Simulation summary

1. CaCuZn3 (Cmcm): r2SCAN width of hyperbolic range 0.00 eV, mean interband ε2 from 800 to 2500 nm 39
2. LaPdSbO6 (P312): r2SCAN mean Bader charge (La) 2.31 e, mean Bader charge (Pd) 1.53 e, mean Bader charge (Sb) 3.03 e, mean Bader charge (O) -1.14 e
3. C4H6N14Ni (P-1): r²SCAN+rVV10 effective density of valence states at 300 K 3.2e+20 per cm³, distance to the next valence band of its spin 0.08 eV, distance to the valence top of the other spin 0.33 eV
4. Ce3Y2ThS6 (C2/m): r2SCAN magnetic moment 0.00 μB per atom
5. Pd5CuZn4 (P4/mmm): r2SCAN states at the Fermi level 0.27 per eV per atom
6. Hg3VSe2F6 (C2/m): HSE06 calculated least direct gap 3.20 eV, calculated band gap with spin-orbit coupling 3.20 eV
7. PrMn2Si2 (I4/mmm): r2SCAN unscreened plasma energy of free electrons 2.45 eV, least unscreened plasma energy over polarisations 2.23 eV, lowest plasmon 15.30 eV, sunlight absorbed by an opaque piece 52 %, daylight through a 10 nm film 21 %, width of hyperbolic range 0.00 eV
8. Ca3La3Pt4 (Amm2): r2SCAN electrons per atom (filled shells, La 5d) 2.3, band centre from the Fermi level (filled shells, La 5d) -2.55 eV, electrons per atom (filled shells, La 4f) 0.2, band centre from the Fermi level (filled shells, La 4f) -2.47 eV, electrons per atom (filled shells, Pt 5d) 9.2, band centre from the Fermi level (filled shells, Pt 5d) -3.28 eV
9. ZnNiTiO4 (Imma): r²SCAN+U bulk over shear modulus 2.61, longitudinal sound speed 7.22 km/s, transverse sound speed 3.64 km/s, mean sound speed 4.08 km/s, Debye temperature 553 K, minimum lattice thermal conductivity 1.7 W/(m K)
10. AgSn2SbSe4 (P2/m): r²SCAN+rVV10 electrons per atom (filled shells, Ag 4d) 9.9, band centre from the Fermi level (filled shells, Ag 4d) -3.87 eV, electrons per atom (filled shells, Sn 5s) 1.9, band centre from the Fermi level (filled shells, Sn 5s) -6.21 eV, electrons per atom (filled shells, Sn 5p) 1.8, electrons per atom (filled shells, Sb 5s) 1.9
11. WNi3Rh (P21/m): r2SCAN colour CIELAB (L*) 83, colour CIELAB (a*) 0.00, colour CIELAB (b*) -1, colour CIELAB (C*) 1
12. NdMgPt (P-62m): r2SCAN interband ε2 (0.5 eV) 73, interband ε2 (0.75 eV) 52, interband ε2 (1 eV) 39, interband ε2 (1.25 eV) 27, interband ε2 (1.5 eV) 17, interband ε2 (2 eV) 20
13. LaCuAu2 (C2/c): r2SCAN formation energy -0.60 eV per atom
14. K2InPu3O12 (C2): r2SCAN magnetisation 0.18 T
15. FrAgPaSe3 (Cmcm): r²SCAN+rVV10 formation energy -1.34 eV per atom
16. Sr2Cu2SbAs (P-6m2): HSE06 calculated least direct gap 0.49 eV, calculated band gap with spin-orbit coupling 0.20 eV, calculated least direct gap with spin-orbit coupling 0.34 eV
17. Ta4NiGe (I422): r2SCAN mean interband ε2 from 800 to 2500 nm 46
18. GdYCu2O4 (P-3m1): r2SCAN elastic constant (C11) 186 GPa, elastic constant (C12) 69.0 GPa, elastic constant (C13) 92.6 GPa, elastic constant (C33) 276 GPa, elastic constant (C44) 13.2 GPa, elastic constant (C14) -0.2 GPa
19. NH4Br phase III: HSE06 calculated band gap 5.59 eV
20. K2MgPu2Se6 (C2/m): r²SCAN+rVV10 electron density of states mass 13 m_e, effective density of conduction states at 300 K 1.2e+21 per cm³, distance to the next conduction band of its spin 0.00 eV, distance to the conduction bottom of the other spin 1.39 eV, hole mass 2.9 m_e, hole density of states mass 2.2 m_e
21. Sr3Rh2Zn9 (Immm): r2SCAN plasma frequency 3.59 eV, rms Fermi velocity 4.79 ×10⁵ m/s, resistivity times mean free path 19.8 ×10⁻¹⁶ Ω m², lowest plasma frequency 2.76 eV, highest plasma frequency 4.79 eV, resistivity times mean free path along best axis 11.8 ×10⁻¹⁶ Ω m²
22. NbCoB2 (Pnma): r2SCAN field gradient Vzz (Nb) -3.88 ×10²¹ V/m², field gradient's asymmetry (Nb) 0.26, quadrupole coupling size (Nb) 30.0 MHz, highest NQR line (Nb) 4.97 MHz, field gradient Vzz (Co) 5.34 ×10²¹ V/m², field gradient's asymmetry (Co) 0.66
23. HfCoCu (Cmcm): r2SCAN states at the Fermi level per eV per atom of its element (Hf 5d) 0.87, states at the Fermi level per eV per atom of its element (Co 3d) 0.61, states at the Fermi level per eV per atom of its element (Cu 3d) 0.21
24. Ti3Ta3Sn2 (R32): r2SCAN bulk modulus 147 GPa